DFT results

formula, symmetry, theory, theoretical E_gap [eV]
Sr12PbBi5PtSc5O36, P1, r2SCANh, 2.3
CdPd2Te6, C2/m, r2SCAN+rVV10, 0.0